Computed values

When an O atom (neighbours Ga at 1.93 Å (which has 5 O), In at 2.22 Å (5 O), In at 2.27 Å (4 O), In at 2.34 Å (6 O); 2.65 Å from the defect) at an O vacancy (charge +1; the missing O was bonded to 1 In and 3 Zn; nearest metals Zn at 2.0 Å, In at 2.1 Å, Zn at 2.2 Å, Zn at 2.5 Å and Zn at 3.4 Å) in a-InGaZnO4 is calculated with HSE06 on r2SCAN geometries (remark: a learned potential made the glass; it may ionize in a larger cell; this form is never the stable one in HSE06), the integrated s spin density within the atom's PAW sphere is 0.011 electrons and the p-orbital spin population in the atom's PAW sphere is 0.048 electrons.